DFT results

* amorphous SiO2 of low density, one Xe atom, at one cell's lowest site, centred 3.72 Å from the nearest atom of the undisturbed glass, closest contact Xe to O 3.74 Å: r²SCAN+rVV10 (remark: not checked against measurements; the glass is a bond-switching model) incorporation energy E_inc (free-gas reference, negative means bound) -0.35 eV, solution-energy zero-point correction ΔE_ZPE 0.00 eV
* nickel monoaluminide (NiAl) in Pm-3m, one P atom captured by the Ni monovacancy, P neighboring 8 Al and 6 Ni, vacancy creation included, reference states: P2(g) for added P, elemental nickel for removed Ni: r2SCAN (remark: not checked against measurements) E_sol (no ZPE) 1.29 eV, ZPE-corrected solution energy 1.31 eV
* Mg_i in a-SiCN:H ([H] = 39 at.%), charge state +2, EF at midgap, averaged over the lowest-energy site of each cell: HSE06 on r²SCAN geometries (remark: not checked against measurements; the glass is a bond-switching model; the glass settled further in some cells) E_sol vs. isolated Mg atom -0.23 eV
* tungsten disilicide (WSi2) in I4/mmm, Pt_Si, element-rich limits at μi = μi(pure element) or where a vacancy formation energy reaches zero, other compounds neglected: PBEsol on r²SCAN geometries (remark: not checked against measurements; may not be converged with the cell's size) heat of solution of bulk platinum at the W-rich limit 1.29 eV, heat of solution of bulk platinum at the Si-rich limit 1.96 eV
* a-Ta2O5, one Ar atom, most stable location in one simulation box, center-to-nearest-atom distance in undisturbed glass: 2.82 Å, shortest contact: Ar···O 2.92 Å: r²SCAN+rVV10 (remark: not checked against measurements; a learned potential made the glass) incorporation energy E_inc (free-gas reference, negative means bound) -0.03 eV, solution-energy zero-point correction ΔE_ZPE 0.02 eV
* titanium disilicide (TiSi2) in Fddd, one N atom captured by the Si monovacancy, N adjacent to 1 Si and 3 Ti, including the cost of creating the Si vacancy, relative to gas-phase N2 and pure silicon: PBEsol on rescaled r²SCAN geometries (remark: not checked against measurements) E_sol (no ZPE) 2.15 eV, solution energy including r2SCAN zero-point energy 2.16 eV
* dimolybdenum carbide (Mo2C) in Pbcn, Al_C: PBEsol on r²SCAN geometries (remark: not checked against measurements) solution energy of Al relative to bulk Al and diamond 5.15 eV
* amorphous Nb2O5, one He atom, at one cell's lowest site, centred 2.95 Å from the nearest atom of the undisturbed glass, closest contact He to O 2.95 Å: rev-vdW-DF2 on r²SCAN+rVV10 geometries (remark: not checked against measurements; a learned potential made the glass) incorporation energy E_inc (free-gas reference, negative means bound) -0.05 eV